MgZrHgB3 [P-3m1]; r²SCAN; calculated density: 7.52 g cm⁻³; E_hull (compound itself excluded from the hull): 50 meV per atom; cohesive energy of the solid: 4.98 eV per atom; N(EF): 0.18 per eV per atom
B3AsP2 [Cc, no. 9]; r2SCAN+rVV10; magnetic moment per atom: 0.0 μB/atom
TiHgInB [P-3m1, no. 164]; r²SCAN; theoretical band gap: 0.0 eV
orthorhombic lanthanum gallate; r2SCAN+rVV10; calculated density: 7.25 g cm⁻³; cohesive energy of the solid: 6.18 eV per atom; vs experiment: density 7.208 g/cm³ (perovskite, from unit-cell volume)
Na4SnS4 [P-421c]; r2SCAN+rVV10; calculated density: 2.69 g cm⁻³; E_hull (compound itself excluded from the hull): -26 meV per atom; cohesive energy of the solid: 3.41 eV per atom; vs experiment: density 2.64 g/cm³ (tetragonal, experimental density)
Ca3Lu2Ge5 [Cmcm, no. 63], (010) facet; r²SCAN; vacuum work function: 1.9 eV
Sc4Se4S [I4/m, no. 87]; r²SCAN; shear modulus of elasticity: 49 GPa; modulus of elasticity in tension: 121 GPa
Hf8O15 [P1, no. 1]; r²SCAN; calculated density: 10.46 g cm⁻³; E_hull (compound itself excluded from the hull): 60 meV per atom; cohesive energy of the solid: 7.73 eV per atom
Ca2ErTaO6 [Pc, no. 7]; r²SCAN; static εr: 24; vs experiment: Ca(Er0.5Ta0.5)O3 (alloy, perovskite, P21/c): static permittivity 26 (ceramic, microwave frequency)
La2AcNi6B6C3 [Immm, no. 71]; r²SCAN; magnetic moment per atom: 0.0 μB/atom
CdAl12Sn5O24 [P1, no. 1]; r2SCANh; theoretical band gap: 3.7 eV
orthorhombic beryllium silicon nitride, F interstitial defect (F(i)); r2SCAN, against HSE06's band edges; donor energy level below the bottom of the conduction band: 4.62 eV; acceptor ionisation energy (EA − EV): 2.40 eV; min(ET − EV, EC − ET) for the deepest defect level: 2.40 eV
Mg4MnTaN6 [C2/m, no. 12], (10-2) facet; r²SCAN; E_surf: 0.9 J/m2
NbVO5 [P21/m, no. 11]; r2SCAN+rVV10; magnetic moment per atom: 0.0 μB/atom
Y2Pd [I4/mmm, no. 139], (001) facet; r²SCAN; vacuum work function: 3.4 eV
Mg2NiHg [Fm-3m, no. 225], (110) facet; RPBE; Ead of H using RPBE: -0.37 eV